First-principles data

Sr2TiNbO6 (P4/mmm), ε_[001] = +1.6%, uniaxial / DFT-PBE / average DOS within approximately ±0.2 eV of the Fermi level 0.191 states/eV per atom
TiSiO4 (F-43m) / DFT-PBE / enthalpy of formation -2.9 eV per atom